First-principles data

## MoO2I adsorbed on Mo/Si-terminated tetragonal MoSi2(110)
rev-vdW-DF2 results
shortest bond from adsorbate Mo to surface Si: 2.39 Å
shortest bond from adsorbate Mo to surface Mo: 2.93 Å
shortest bond from adsorbate I to surface Mo: 3.00 Å
shortest bond from adsorbate O to surface Mo: 2.08 Å
Mo-I bond length within the adsorbate: 2.88 Å
longest Mo-O bond length within the adsorbate: 1.86 Å